Simulation summary

## Al(C2H5)3 adsorbed on Al-terminated θ-CuAl2(001) precovered with 2.2 acac per nm², 1.83 nm² cell, acac: acetylacetonate
optB88-vdW//rev-vdW-DF2 results
remark: the same calculation in rev-vdW-DF2 missed its lab check on clean surfaces; the surface itself rearranges; the layer rearranges into a higher form than its reference, and a lower one may exist; the layer has a lower arrangement that the search missed
adsorption energy (negative values indicate binding): -1.14 eV

## anatase (titania), Ca_Ti defect
r2SCAN results
Bader charge on Ca for defect charge state q = +2: 1.57 e
Bader charge on Ca for defect charge state q = -2: 1.55 e

## a-InGaZnO4 model prepared by cooling at 3 K/ps, O atom (bonded to 1 Ga and 3 Zn; 3.24 Å from the defect) at an O vacancy (charge +2; the missing O was bonded to 2 Ga and 1 Zn; nearest metals Ga at 1.9 Å, Zn at 1.9 Å, Ga at 2.0 Å, Zn at 3.2 Å and Zn at 3.3 Å)
HSE06 on r2SCAN geometries results
remark: such values missed their lab check; a learned potential made the glass
¹⁷O quadrupolar coupling constant C_Q: -3.70 MHz

## amorphous In-Ga mixed oxide with a molar In-to-Ga ratio of 3:1, Ga atom (bonded to 4 O; 3.76 Å from the defect) at an O vacancy (charge 0; the missing O was bonded to 3 In; nearest metals In at 1.8 Å, In at 2.2 Å, In at 2.3 Å, In at 2.8 Å and Ga at 3.8 Å)
HSE06 on r2SCAN geometries results
remark: such values missed their lab check; a learned potential made the glass
⁷¹Ga C_Q: 20.8 MHz